First-principles data

According to PBEsol, a neutral Te interstitial in Hg2ZnSeTe2 (space group Imm2) (30-atom cell, from the pure elements) has a defect formation energy of 1.13 eV.